First-principles data

According to rev-vdW-DF2//r²SCAN+rVV10, the ligand transfer F* + TiCl4 → Cl* + TiFCl3, which hands Cl to a top La atom (originally bonded to 9 F; already with 2 Cl in place of as many F) on LaF$_{3}$(0001) slab (surface unit cell of 1.33 nm²) (remark: r2SCAN+rVV10 missed its lab check on barriers; a higher saddle may lie on the way; other bonds change too) has an intrinsic barrier from the adsorbed state of 0.23 eV, an E$_{TS}$ − E$_{separated}$ reactants of -0.72 eV, a reverse barrier from the adsorbed products of 0.55 eV and an overall barrier including desorption (largest rise from any state to a later one) of 1.06 eV.

At the RPBE//r²SCAN+rVV10 level, the reaction O-H* + SiMe(NMe2)3 → O-SiMe(NMe2)2* + HNMe2 (first ligand exchange) on OH-terminated amorphous SiO$_{2}$ (4.1 OH nm⁻²) (1.45 nm² surface cell) (remark: r2SCAN+rVV10 missed its lab check on barriers; one patch of a glass that a learned potential made) shows a barrier height ΔE‡ referenced to the adsorbed reactant state of 1.05 eV, a barrier height measured from the separated reactants of 1.16 eV, a reverse barrier from the adsorbed products of 1.82 eV and an overall energy barrier including desorption (largest rise from any state to a subsequent one) of 1.16 eV.